Simulation summary

With DFT-PBEsol, we obtain for the (111) face of Al3Ag in Pm-3m, no. 221 (11.6 Å film) an average nearest-neighbor distance ⟨d_NN⟩ of 2.836 Å, a geometric slab thickness excluding atomic radii of 9.474 Å and a shortest interatomic distance of 2.822 Å.
With HSE06@PBE, we obtain for the (110) face of aluminum tantalate (AlTaO4) in I41md, no. 109 (6.9 Å film) a theoretical direct band gap of 5.355 eV.
Calculations on the neutral point defect N_i in InGa4AlN6 in Cm, no. 8 (36-atom cell, from the pure elements) with DFT-PBEsol yield a defect formation energy of 3.7 eV.
With DFT-PBEsol, we obtain for Nb2Cd3Sb4 in P-43m a D(E) averaged from about 0.4 eV below to about 0.4 eV above E_F of 0.678 states/eV per atom.
Calculations on the (0001) face of Rh3Si2 in P-3m1, no. 164 (5.0 Å film) with DFT-PBEsol yield an E_vac − E_F of 4.6 eV.
With MACE-MPA-0 (machine-learned potential), we obtain for the point defect Cu_Li in LiFe2ZnAs2 in P4mm, no. 99 (1 in 4) a substitution energy of 1.0 eV.
Calculations on the (010) surface of GeSiO4 in Cmmm (9.2 Å film) with DFT-PBE yield a surface energy per unit area of 1.0 J/m^2.
With PBE+D4, we obtain for the point defect Al_B in lanthanum hexaboride (LaB6) in Pm-3m, no. 221 (1 in 24) (remark: doubtful: it includes the strain energy of another functional's geometry) a substitution energy of 3.9 eV.
With DFT-PBE, we obtain for the (100) surface of Ba2TiMnSb4 in I-4m2 (4.4 Å film) an average nearest-neighbor distance ⟨d_NN⟩ of 2.920 Å, a geometric slab thickness excluding atomic radii of 5.697 Å and a shortest interatomic distance of 2.620 Å.
Calculations on the point defect W_Ti in ordered Zr0.5Ti0.5N in R-3m, no. 166 (1 in 7) with DFT-r2SCAN yield a substitution energy of 3.6 eV.
With MACE-MPA-0+D3(BJ) (machine-learned potential), we obtain for the (100) surface of HfSiO4 in Pmn21 (6.0 Å film) a surface energy per unit area of 0.8 J/m^2.
Calculations on Tl3Ga3Se5Te in Cm, no. 8 with r2SCAN+D4 yield a heat of formation of -0.4 eV per atom.
Calculations on TaMo4 in I4/m, no. 87 with DFT-PBEsol yield a D(E) averaged from about 0.4 eV below to about 0.4 eV above E_F of 0.505 states/eV per atom.
With PBE+D3(BJ), we obtain for a sheet of BiSbSe2Te in R3m (3 layers) a cleavage energy of 0.4 J/m^2.
With PET-MAD-S 1.6 (machine-learned potential), we obtain for SnCdSeTe in R3m, no. 160 a heat of formation of -0.4 eV per atom.
Calculations on a (110)-oriented film of strontium telluride (SrTe) (about 9 Å thick) with DFT-PBEsol yield an E_vac − E_CBM of 2.6 eV.